First-principles data

formula & space group & system & theory & remark & result \\
\hline
ordered Sn$_{0.5}$Ge$_{1.5}$SiN$_4$ & Imm2 & boron substituting for silicon, 1 in 4 & DFT (PBEsol) & - & cell parameter a 5.834 Å; lattice parameter b 5.856 Å; c lattice constant 8.198 Å; avg. dopant–NN distance (6 neighbors) 2.040 Å; change in average atomic volume 0.780 % \\
stannite-type copper cadmium tin selenide & - & antimony substituting for tin, 1 in 4 & r2SCAN meta-GGA & - & cell parameter a 5.866 Å; c lattice constant 11.52 Å; avg. dopant–NN distance (4 neighbors) 2.680 Å; change in average atomic volume 0.700 % \\
YAlO3 & R32 & N substituting for O (next to 2 Al and 2 Y), 8.33% N & r2SCAN meta-GGA & - & cell parameter a 5.362 Å; c lattice constant 13.86 Å; avg. dopant–NN distance (4 neighbors) 2.105 Å; change in average atomic volume 1.161 % \\
Ca2GeO4 & P21/c & - & DFT (PBEsol) & - & cell parameter a 5.835 Å; lattice parameter b 8.270 Å; c lattice constant 9.213 Å; β (conventional cell) 117.2 degrees \\
In3GaAl3As7 & Cm & - & DFT (PBEsol) & - & cell parameter a 7.165 Å; lattice parameter b 4.136 Å; c lattice constant 23.81 Å \\
chromium(III) telluride & R$\bar{3}$ & - & DFT-LDA & - & cell parameter a 6.641 Å; c lattice constant 17.17 Å \\
WMo3S8 & P-6m2 & Nb substituting for W, 1 in 4 & PBE+D3(BJ) & - & cell parameter a 3.163 Å; c lattice constant 23.99 Å; avg. dopant–NN distance (6 neighbors) 2.431 Å; change in average atomic volume 0.099 % \\
WVS4 & P-6m2 & Nb substituting for W, 1 in 4 & PBE+D3(BJ) & - & cell parameter a 3.171 Å; c lattice constant 11.79 Å; avg. dopant–NN distance (6 neighbors) 2.437 Å; change in average atomic volume 1.048 % \\
Al$_6$PAs$_5$ & P3m1 & beryllium substituting for aluminum (site 5 of 6), 1 in 18 & DFT (PBEsol) & - & cell parameter a 3.974 Å; c lattice constant 19.42 Å; avg. dopant–NN distance (4 neighbors) 2.274 Å; change in average atomic volume -1.569 % \\
YCoGa$_5$ & P4/mmm & nickel substituting for cobalt, 1 in 4 & DFT (PBE) & - & cell parameter a 4.241 Å; c lattice constant 6.836 Å; avg. dopant–NN distance (8 neighbors) 2.504 Å; change in average atomic volume 0.491 % \\
Sc$_4$C$_3$ & R$\bar{3}$m & - & DFT-LDA & - & cell parameter a 3.698 Å; c lattice constant 27.00 Å \\
CoMnP$_2$ & - & (010)-oriented film, about 10 Å thick (on the ordered crystal's own axes) & DFT (PBEsol) & doubtful & cell parameter a 3.010 Å; lattice parameter b 5.736 Å; average nearest-neighbour interatomic distance 2.211 Å; separation of the outermost nuclei along the surface normal 9.363 Å \\
In$_3$As$_2$Sb & P3m1 & - & r2SCAN meta-GGA & - & cell parameter a 4.430 Å; c lattice constant 10.86 Å \\
Fe3Co5Pt2 & P4/mmm & Ga substituting for Fe (site 1 of 2), 16.7% Ga & DFT (PBE) & - & cell parameter a 2.793 Å; c lattice constant 15.82 Å; avg. dopant–NN distance (8 neighbors) 2.473 Å; change in average atomic volume 0.265 % \\
ZrGa$_2$ & Cmmm & zinc substituting for gallium (site 2 of 3), 12.5% Zn & DFT (PBE) & - & cell parameter a 3.995 Å; lattice parameter b 12.97 Å; c lattice constant 4.153 Å; avg. dopant–NN distance (12 neighbors) 2.926 Å; change in average atomic volume -0.455 % \\
alpha-calcium hydride & - & lutetium substituting for calcium, 1 in 8 & DFT (PBEsol) & - & cell parameter a 5.735 Å; lattice parameter b 3.532 Å; c lattice constant 6.638 Å; avg. dopant–NN distance (9 neighbors) 2.201 Å; change in average atomic volume -2.111 % \\